Within HSE06, the (0001) surface plane of Al<sub>2</sub>Ti<sub>6</sub>O [P-3m1] (18.5 Å thick layer) is found to have a WF of 4.50 eV.